Computed values

[HISS+SOC] Bi₃Ga₂AlCs₃H₃ [R3] (remark: doubtful: the gap is so narrow that the bands may be inverted): hole mass (harmonic mean over directions) = 0.039 m_e
[LDA] Ga₄InAlSeS₅ [Cm]: hole mass (harmonic mean over directions) = 0.439 m_e
[SOGGA] Pb4S2SeTe [R-3m] (remark: doubtful): hole mass (harmonic mean over directions) = 0.118 m_e
[mBEEF] HgTeCl [P1̄], two-dimensional structure, 4 layers: hole mass (harmonic mean over directions) = 0.234 m_e
[HSE06] GaKSe₂ [C2/c]: hole mass (harmonic mean over directions) = 1.093 m_e
[r2SCAN+rVV10] Ge₂ZnO₂Cl₂ [P1̄]: hole mass (harmonic mean over directions) = 1.614 m_e
[HSEsol] GaInCdGeN₄ [I4̄]: hole mass (harmonic mean over directions) = 0.375 m_e
[r2SCAN+rVV10] BaSbO₃ [C2/m] (remark: doubtful): hole mass (harmonic mean over directions) = 0.603 m_e